compound & space group & system & theory & result & lab value \\
\hline
Te4S & P3_221, No. 154 & - & r²SCAN+rVV10 & density 5.63 g/cm³; energy above competing phases 18 meV/atom; cohesive energy 2.60 eV/atom & - \\
BaSr4O5 & C2/m, No. 12 & - & r2SCAN & density 5.24 g/cm³; energy above competing phases 17 meV/atom; cohesive energy 5.25 eV/atom & - \\
Ca3Ta2Nb4O12 & Pmm2 & - & r2SCAN & density 6.59 g/cm³; energy above competing phases 16 meV/atom; cohesive energy 6.82 eV/atom & - \\
MgCdI4 & I-4, No. 82 & - & r2SCAN & density 4.12 g/cm³; energy above competing phases 26 meV/atom; cohesive energy 2.25 eV/atom & - \\
Na6NiO4 & Cc & - & r²SCAN+U & density 3.03 g/cm³; energy above competing phases 22 meV/atom & - \\
V3(O2)F13 & C2, No. 5 & - & r²SCAN+U+rVV10 & density 2.68 g/cm³ & - \\
PtP2S6 & C2, No. 5 & - & r²SCAN+rVV10 & density 4.01 g/cm³; energy above competing phases 7 meV/atom; cohesive energy 3.80 eV/atom & - \\
Zn2Be3Si5N10 & I2_12_12_1, No. 24 & - & r2SCAN & density 4.00 g/cm³; cohesive energy 5.45 eV/atom & - \\
K3NaMg2Si2O8 & Pca2_1, No. 29 & - & r²SCAN+rVV10 & density 2.78 g/cm³; energy above competing phases 17 meV/atom; cohesive energy 5.19 eV/atom & - \\
BaY2S4 & Pnma, No. 62 & - & r2SCAN & density 4.07 g/cm³; energy above competing phases -74 meV/atom; cohesive energy 5.64 eV/atom & density 4.03 g/cm³ (CaFe2O4 type, X-ray density) \\
Sr8Mn7O22 & Cmce, No. 64 & - & r²SCAN+U & density 5.13 g/cm³; energy above competing phases 22 meV/atom & - \\
As2Te2Se & P2_1/c, No. 14 & - & r²SCAN+rVV10 & density 5.55 g/cm³; cohesive energy 2.79 eV/atom & - \\
Be3MoN4 & Pmn2_1, No. 31 & - & r2SCAN & density 4.21 g/cm³; cohesive energy 5.43 eV/atom & - \\
Sc3NiAl3Ge2 & P-62m & - & r2SCAN & density 4.59 g/cm³; energy above competing phases -40 meV/atom; states at Fermi level 0.44 per eV per atom & - \\
Cu2MgO4 & I4_1/amd, No. 141 & no spin & r²SCAN+U & density 4.57 g/cm³ & - \\
CuPt2GaO6 & C2/m, No. 12 & - & r²SCAN+U & density 7.48 g/cm³; energy above competing phases 99 meV/atom & - \\
CoRuB2 & Pmn2_1, No. 31 & - & r2SCAN & density 8.70 g/cm³; energy above competing phases 123 meV/atom; cohesive energy 6.05 eV/atom; states at Fermi level 0.56 per eV per atom & - \\
Y2Te3 & C2/m & - & rev-vdW-DF2 & density 5.41 g/cm³; energy above competing phases 58 meV/atom; states at Fermi level 0.14 per eV per atom & - \\
wurtzite LiF & P63mc & - & r2SCAN & density 2.19 g/cm³; cohesive energy 4.37 eV/atom & LiF (NaCl structure, Fm-3m): cohesive energy 4.26 eV per atom; LiF (rock-salt, Fm-3m): density 2.6 g/cm³ \\
Al3Te5 & P2_1/c, No. 14 & - & r2SCAN & density 4.49 g/cm³; energy above competing phases 35 meV/atom; cohesive energy 3.26 eV/atom & - \\
Rh3AlBi2 & P6_3/mcm, No. 193 & - & r2SCAN & density 10.39 g/cm³; energy above competing phases 345 meV/atom; cohesive energy 4.23 eV/atom; states at Fermi level 0.33 per eV per atom & - \\
Fe3Ni & P4/mmm & - & r2SCAN & density 8.10 g/cm³; energy above competing phases 27 meV/atom; cohesive energy 4.70 eV/atom; states at Fermi level 0.78 per eV per atom & - \\
In3O & P-3m1, No. 164 & - & r2SCAN & density 7.09 g/cm³; cohesive energy 3.24 eV/atom; states at Fermi level 0.33 per eV per atom & - \\
CdZnMn2O4 & I-4 & - & r²SCAN+U & density 5.38 g/cm³; energy above competing phases 42 meV/atom & - \\
HfTaCAs & P6_3mc, No. 186 & - & r2SCAN & density 12.46 g/cm³; energy above competing phases -2 meV/atom; cohesive energy 7.13 eV/atom; states at Fermi level 0.155 per eV per atom & - \\
Ca4Sn4Te7Se & I4mm, No. 107 & - & r²SCAN+rVV10 & density 5.32 g/cm³; energy above competing phases 39 meV/atom; cohesive energy 3.80 eV/atom & - \\
AgHg2GaTe4 & Pc & - & r²SCAN+rVV10 & density 6.99 g/cm³; cohesive energy 2.44 eV/atom & - \\
SmReCo & Cmcm, No. 63 & - & r2SCAN & density 12.31 g/cm³; states at Fermi level 0.691 per eV per atom & - \\
Ag2PdPtS4 & Cmmm, No. 65 & - & r2SCAN & density 6.55 g/cm³; energy above competing phases 37 meV/atom; cohesive energy 3.71 eV/atom & - \\
CuAl3SiAs4Se & P1, No. 1 & - & r2SCAN & density 4.18 g/cm³; energy above competing phases 20 meV/atom; cohesive energy 3.81 eV/atom & - \\
Hf7TiO16 & P-42m, No. 111 & - & r2SCAN & density 9.82 g/cm³; cohesive energy 7.64 eV/atom & - \\
SrCuO3 & Pm-3m & - & r2SCAN & density 5.88 g/cm³; energy above competing phases 129 meV/atom; cohesive energy 4.37 eV/atom; states at Fermi level 0.51 per eV per atom & - \\